Simulation summary

When an In atom (bonded to 5 O; 3.77 Å from the defect) at an O vacancy holding one H (charge +1; as H on metal; the missing O was bonded to 1 In, 1 Ga and 1 Zn; nearest metals Ga at 1.6 Å, Zn at 2.1 Å, In at 2.5 Å, Zn at 3.0 Å and In at 3.6 Å) in a-InGaZnO<sub>4</sub> at a low density of 5.24 g/cm³ is calculated with DFT-r2SCAN (remark: not checked against measurements; a learned potential made the glass; without the cell's charged background, about 0.2 eV higher per unit of positive charge; with the core hole its sign may differ), the initial-state In 1s binding-energy shift (relative to its element's mean in the defect-free film) is 0.31 eV and the initial-state In 1s binding-energy shift (relative to the same atom without the defect) is 0.04 eV.